First-principles data

mBJ run on Sr₂PbSnO₆ in #225, same cell size and shape as Sr₂TiSnO₆ (remark: doubtful) finished: hole eff. mass (directional harmonic avg.) = 0.589 mₑ
DFT (PBEsol) run on CaAl2SnO6 in R32, at 5 GPa (remark: doubtful) finished: hole eff. mass (directional harmonic avg.) = 1.899 mₑ
DFT (r2SCAN) run on 3R-CuRhO₂, uniaxially strained by -1.6% along [1-100] (remark: doubtful) finished: hole eff. mass (directional harmonic avg.) = 2.059 mₑ
GLLB-SC run on Ta₂NbVO₁₀ in #6 (remark: doubtful) finished: hole eff. mass (directional harmonic avg.) = 2.840 mₑ
vdW-DF-cx run on monoclinic LiYO₂, ε_biax = +1.2% in the (001) plane (remark: doubtful) finished: hole eff. mass (directional harmonic avg.) = 1.482 mₑ
DFT (r2SCAN) run on Li₄Ti₂SiGeO₁₀ in #115 finished: hole eff. mass (directional harmonic avg.) = 1.553 mₑ
DFT (r2SCAN) run on rutile germanium dioxide in #136, ε_biax = +1% in the (100) plane finished: hole eff. mass (directional harmonic avg.) = 1.323 mₑ, ΔE vs. the undeformed cell = 2.314 meV/atom, average in-plane stress (tensile positive) = 4.404 GPa
DFT (PBE) run on lutetium pyrosilicate (Lu₂Si₂O₇) in #12 (remark: doubtful) finished: hole eff. mass (directional harmonic avg.) = 2.757 mₑ